{"compound": "Al3GaN3P", "space_group": "#38", "method": "hybrid DFT (HSE06)", "calculated direct gap E_g,dir [eV]": 0.405, "hole eff. mass (directional harmonic avg.) [m_0]": 0.335}